Computed values

DFT (r2SCAN) run on Ta19Nb4Bi2 (P4/mmm) finished: V/N = 19.4 Å³ per atom
DFT (r2SCAN) run on Au1 Ga3 Rh1 (P3m1) finished: V/N = 16.6 Å³ per atom
DFT (r2SCAN) run on Ba1 Hf1 O6 Ta1 Tl1 (F-43m) finished: V/N = 13.9 Å³ per atom
r²SCAN+rVV10 run on In7AlAs8 (P3m1) finished: V/N = 27.4 Å³ per atom